{"formula": "Ni5Sr2O12", "sg": "P-1, #2", "case": "no spin", "xc": "r²SCAN+rVV10", "enthalpy of formation [eV/atom]": -1.48}
{"formula": "NbCs2OBr5", "sg": "Cmcm, #63", "xc": "r²SCAN", "volume per atom [Å^3/atom]": 34.3}
{"formula": "TlSe-type InTlSe2", "xc": "HSE", "calculated minimum direct energy gap [eV]": 1.10, "experimental value": "smallest direct gap = 1.36 eV (TlSe type, single crystal, forbidden direct transition, extrapolated to zero pressure, optical absorption)"}
{"formula": "ZnK2SiTe4", "sg": "C2, #5", "xc": "HSE06, on r²SCAN's cells", "volume deformation potential aV of the HSE06 gap [eV]": 2.59, "pressure coefficient of the HSE06 band gap [meV per GPa]": -198.8}
{"formula": "Ti4FeSi3", "sg": "I4/mcm", "xc": "r²SCAN", "bulk modulus K [GPa]": 149}
{"formula": "ZnSiTe3", "sg": "C2/m", "xc": "r²SCAN+rVV10", "volume per atom [Å^3/atom]": 32.6}
{"formula": "VMnLiF6", "sg": "P4_2nm, #102", "xc": "r²SCAN", "magnetic moment [μ_B/atom]": 0.00}
{"formula": "V4GeBC2", "sg": "P-6m2, #187", "xc": "r²SCAN", "volume per atom [Å^3/atom]": 10.6}
{"formula": "MgI2O7", "sg": "P1, #1", "xc": "r²SCAN", "density [g cm⁻³]": 4.66, "cohesion energy [eV/atom]": 3.17}
{"formula": "AuAgF4", "sg": "C2/m, #12", "xc": "r²SCAN", "enthalpy of formation [eV/atom]": -1.25}
{"formula": "Sn2Pd2TaSc", "sg": "I-42d, #122", "xc": "r²SCAN", "enthalpy of formation [eV/atom]": -0.62}
{"formula": "TlBr", "sg": "R-3", "xc": "GGA-PBE", "enthalpy of formation [eV/atom]": -0.83, "experimental value": "TlBr (Pm-3m): formation enthalpy = -41.4 kcal/mol (single crystal, 298 K)"}
{"formula": "Li2ZrPd2As2", "sg": "R-3m", "xc": "r²SCAN", "enthalpy of formation [eV/atom]": -0.81}
{"formula": "CaSe·2H2O", "sg": "P4mm, #99", "xc": "r²SCAN+rVV10", "calculated band gap Eg [eV]": 3.62}
{"formula": "Fe2MgF7", "sg": "P1, #1", "xc": "r²SCAN+U", "remark": "the magnetic order is undecided", "magnetic moment [μ_B/atom]": 0.50}
{"formula": "BeLi2H4", "sg": "I-42d, #122", "xc": "GGA-PBE", "enthalpy of formation [eV/atom]": -0.29}
{"formula": "BiCuYb", "sg": "P6_3/mmc, #194", "xc": "r²SCAN", "density [g cm⁻³]": 10.37, "energy relative to the most stable decomposition products [meV/atom]": 76, "cohesion energy [eV/atom]": 3.27, "DOS at the Fermi level [per eV per atom]": 0.24}
{"formula": "NdTiN2", "sg": "R-3m", "xc": "GGA-PBE", "enthalpy of formation [eV/atom]": -1.34}
{"formula": "BiAg2O3", "sg": "Pnn2, #34", "xc": "DD-r²SCANH with spin-orbit coupling", "energy by which the lowest direct gap exceeds the band gap with the DD-r2SCANH functional [eV]": 0.01}
{"formula": "Li3Al2H12B", "sg": "P2_1, #4", "xc": "r²SCAN", "r2SCAN electronic dielectric constant": 2.37}
{"formula": "AlRbTe2", "sg": "I4/mcm, #140", "xc": "GGA-PBE", "magnetic moment [μ_B/atom]": 0.00}
{"formula": "FeSmN2", "sg": "P4/mmm, #123", "xc": "r²SCAN", "density [g cm⁻³]": 7.91, "energy relative to the most stable decomposition products [meV/atom]": 54, "DOS at the Fermi level [per eV per atom]": 0.10}
{"formula": "Na2OH6F6", "sg": "P21/c", "xc": "r²SCAN+rVV10", "calculated minimum vertical gap of the isolated monolayer minus its band gap [eV]": 0.01, "monolayer ionization potential [eV]": 9.82, "vacuum level offset ΔE_vac between the two sides of an isolated layer [eV]": 0.00, "calculated bulk-to-monolayer band-gap widening [eV]": 0.10, "net sheet magnetisation of a free-standing layer [μB per nm²]": 0}
{"formula": "Rh2TiZr", "sg": "Fm-3m, #225", "xc": "r²SCAN", "magnetic moment [μ_B/atom]": 0.00}
{"formula": "Cr2MnO6", "sg": "P4_2/mnm, #136", "xc": "GGA-PBE", "shear modulus [GPa]": 112, "elastic modulus [GPa]": 289}
{"formula": "IrCr3O6F2", "sg": "Cmmm, #65", "case": "transition: Curie", "xc": "PBE force theorem", "Curie–Weiss temperature from the magnetic force theorem [K]": 178, "spin-wave bandwidth (magnetic force theorem) [meV]": 86, "force-theorem spin wave stiffness coefficient [meV Å²]": 170}
{"formula": "Hg3AlBr4", "sg": "P-1", "xc": "r²SCAN+D4", "density [g cm⁻³]": 6.17, "energy relative to the most stable decomposition products [meV/atom]": 16}
{"formula": "AuFeRb2F6", "sg": "I4/m, #87", "xc": "r²SCAN+U", "density [g cm⁻³]": 5.04, "energy relative to the most stable decomposition products [meV/atom]": 122}
{"formula": "CsRb2BF6", "sg": "P-4m2, #115", "xc": "the learned potential PET-MAD", "MLIP energy of the lowest competing structure found relative to the crystal (both relaxed with the same MLIP) [meV/atom]": -55}
{"formula": "SrCu2As4", "sg": "I4/mmm", "xc": "HSEsol", "enthalpy of formation [eV/atom]": -0.30}
{"formula": "DyLiNa2Cl6", "sg": "R3, #146", "xc": "r²SCAN+rVV10", "volume per atom [Å^3/atom]": 23.7}
{"formula": "TcTiSr3O7", "sg": "I4mm, #107", "xc": "r²SCAN linear response, Monte Carlo", "AFM transition temperature T_N from linear-response Jij [K]": 524}